## hexagonal Ga2Sn (P6_3/mmc)
SevenNet-l3i5 (machine-learned potential) results
E_f: 0.1 eV/atom

## hexagonal TiO2 (P6_222)
SevenNet-l3i5 (machine-learned potential) results
E_f: -3.0 eV/atom
measured: TiO2 (phase not stated): formation enthalpy -944.7 kJ/mol (298 K)

## hexagonal WMoS2Se2 (P-6m2)
MACE-MPA-0 (machine-learned potential) results
remark: doubtful: it includes the strain energy of another functional's geometry
E_f: -0.7 eV/atom

## monoclinic Ta5WN3 (Cm)
MACE-MPA-0 (machine-learned potential) results
E_f: -0.8 eV/atom

## orthorhombic ordered AlP0.25Sb0.75 (Amm2)
PBE results
E_f: -0.2 eV/atom

## orthorhombic NbP (Pnma)
r²SCAN results
remark: doubtful: it includes the strain energy of another functional's geometry
E_f: -1.0 eV/atom

## ordered Mo0.75W0.25Te2, two-dimensional (2D) nanosheet
r²SCAN results
remark: doubtful: it includes the strain energy of another functional's geometry
E_f: -0.3 eV/atom

## Mn3P4O6F6 (I-43m)
PBE+U results
E_f: -2.4 eV/atom

## TiVMn2B2 (Fmm2)
SevenNet-l3i5 (machine-learned potential) results
E_f: -0.5 eV/atom

## tetragonal Hf3SnO8 (I-42m)
MACE-MPA-0 (machine-learned potential) results
E_f: -3.2 eV/atom

## trigonal ordered In0.25Ga0.75As (P3m1)
PBE results
E_f: -0.3 eV/atom

## cubic ordered InAs0.25P0.75 (P-43m)
PBE+D3(BJ) results
E_f: -0.2 eV/atom

## orthorhombic CdGa2Bi2 (Cmmm)
PBE results
remark: doubtful: it includes the strain energy of another functional's geometry
E_f: 0.2 eV/atom

## cubic Mg4TiSiO8 (F-43m)
MACE-MPA-0 (machine-learned potential) results
E_f: -2.9 eV/atom

## TiMoS4 (Pm)
PBE+D3(BJ) results
E_f: -1.1 eV/atom

## tetragonal Ca2HfVO6 (P4/mmm)
r²SCAN results
remark: doubtful: it includes the strain energy of another functional's geometry
E_f: -3.2 eV/atom